First-principles data

N on O's site near the interface of amorphous HfO2 on amorphous InGaZn4O7 (1.9 Å into the amorphous InGaZn4O7 from interface 2, at a site bonded to 1 Ga + 1 In + 2 Zn) was studied in HSE06 (remark: one site in one model; shallow levels aren't counted; a nearby site is lower; a lower state of another sort isn't counted; includes a wider rearrangement of the stack; a more oxidized form may be more stable), where its stable charge state q at E_F = E_V (amorphous InGaZn4O7) equals 5 e and its charge state of lowest formation energy at the conduction band minimum of amorphous InGaZn4O7 equals -1 e.
extra Ga atom at an interstitial site near the amorphous Al2O3/amorphous InGaZn4O7 interface (0.2 Å into the amorphous Al2O3 from interface 1, bonded to 4 O at charge +3, bonded to 3 O + 2 Zn at charge +1) was studied in HISS (remark: one site in one model; shallow levels aren't counted; includes a wider rearrangement of the stack; the defect moves or rebonds away from this site; its depth differs with its charge), where its stable charge state q at E_F = E_V (amorphous InGaZn4O7) equals 3 e and its charge state of lowest formation energy at the conduction band minimum of amorphous InGaZn4O7 equals 1 e.